Calculations on Pd_Al in alpha-Al2O3 in R-3c ([defect] = 1×10²⁰ cm⁻³, q = +1, ignoring scattering from mobile carriers) with PBEsol (partly with r2SCAN force constants) + T-matrix and Boltzmann transport (remark: the same calculation in r2SCAN missed its lab check on dopants that give free carriers) yield an average mass-only phonon-defect scattering rate at 2 THz of 0.93 ns⁻¹, an average mass-only phonon-defect scattering rate at 3 THz of 7.9 ns⁻¹, an average mass-only phonon-defect scattering rate at 4 THz of 66 ns⁻¹, an average mass-only phonon-defect scattering rate at 6 THz of 140 ns⁻¹, an average mass-only phonon-defect scattering rate at 8 THz of 74 ns⁻¹ and an average mass-only phonon-defect scattering rate at 12 THz of 38 ns⁻¹.